Simulation summary

| crystal | space group | system | method | remark | result |
|---|---|---|---|---|---|
| orthorhombic Ba4As2Te | Pnma | - | a photovoltaic cell's simulation (drift-diffusion, with HSE06's gap and AMSET on r2SCAN's bands) | - | monochromatic cell efficiency η at 638 nm 36.2 %; J–V curve fill factor at a laser wavelength of 638 nm 75 %; J_sc/P_in (638 nm laser) 401 mA/W; Voc (638 nm laser) 1.20 V |
| triclinic Pa2Ti2Sn4O13 | P1 | - | HSE06 | - | calculated E_g (direct) 2.45 eV |
| orthorhombic NiTeO4 | Pnc2 | - | r2SCAN+U | - | enthalpy of formation -1.2 eV per atom |
| orthorhombic NaCoH4 | Imma | - | r2SCAN | - | enthalpy of formation 0.0 eV per atom |
| orthorhombic SrTeSe2 | Aea2 | - | r2SCAN+rVV10 | - | volume per atom 30 Å³/atom |
| tetragonal MnRuCu3As | P4/nmm | - | r2SCAN | the magnetic order is undecided | largest local moment 3.83 μ_B; μ_0M 0.58 T; absolute value of the spin polarization at E_F 1 %; ferromagnetic stabilization energy relative to the lowest competing magnetic order 0.0 meV per magnetic atom |
| tetragonal NaCrN2 | I-42d | no spin | r2SCAN | - | density 3.25 g/cm^3; atomisation energy per atom 4.00 eV per atom; density of states at the Fermi level 0.501 per eV per atom |
| monoclinic Al7O2F17 | C2 | - | r2SCAN | - | enthalpy of formation -3.7 eV per atom |
| Cu2RuO3 | C2/m | - | r2SCAN | - | density 6.72 g/cm^3; formation energy with respect to competing phases 85 meV/atom; atomisation energy per atom 4.54 eV per atom; density of states at the Fermi level 0.31 per eV per atom |
| tetragonal RuAl2Sn4 | P4/mmm | - | r2SCAN | - | magnetic moment per atom 0.0 μB/atom |
| ZrSbAs | C2/m | - | r2SCAN+rVV10 | - | magnetic moment per atom 0.0 μB/atom |
| monoclinic AlMo3N5 | P21 | no spin | r2SCAN | - | enthalpy of formation -0.8 eV per atom |
| orthorhombic Ni2P2O7 (nickel pyrophosphate) | Fdd2 | - | r2SCAN+U | - | enthalpy of formation -2.1 eV per atom |
| hexagonal LuRu3B2(20-21) slab | P6/mmm | - | r2SCAN | - | surface formation energy 2.4 J/m^2 |
| orthorhombic PbTiO4 | Pca21 | - | r2SCAN+rVV10 | - | volume per atom 12 Å³/atom |
| trigonal BiCo2O6 | P-31m | - | r2SCAN | - | compression modulus 127 GPa |
| triclinic Sn2MoO7 | P1 | - | r2SCAN+rVV10 | - | density 6.15 g/cm^3; formation energy with respect to competing phases 20 meV/atom; atomisation energy per atom 5.28 eV per atom |
| monoclinic Zn2Al2PN5 | P21 | - | r2SCAN+rVV10 | - | magnetic moment per atom 0.0 μB/atom |
| orthorhombic Y3CuAs2O2 | Pnma | - | r2SCAN+rVV10 | - | enthalpy of formation -2.2 eV per atom |
| tetragonal La3Ti2N6 | I4/mmm | - | r2SCAN | - | enthalpy of formation -1.6 eV per atom |
| monoclinic Na3Cu3O4 | C2/m | - | r2SCAN+U | - | compression modulus 70 GPa |
| orthorhombic Ta3N4 | Pnma | - | r2SCAN | - | enthalpy of formation -1.3 eV per atom |
| orthorhombic CrNi2Ir | Imma | - | r2SCAN | - | density 12.35 g/cm^3; formation energy with respect to competing phases 59 meV/atom; atomisation energy per atom 5.05 eV per atom; density of states at the Fermi level 1.02 per eV per atom |
| monoclinic LiAl2H7 | C2/c | - | r2SCAN | - | compression modulus 40 GPa |